{"formula": "reduced-density amorphous InGaZnO₄ (ρ = 4.75 g cm⁻³)", "case": "O atom (neighbours Ga at 1.84 Å (which has 4 O), Zn at 1.94 Å (4 O), In at 2.12 Å (5 O)), quenched structure 8, no defects", "xc": "r2SCAN ΔSCF", "remark": "not checked against measurements; a learned potential made the glass", "core-level O 1s binding-energy shift (relative to its element's mean in the defect-free film) [eV]": -0.20}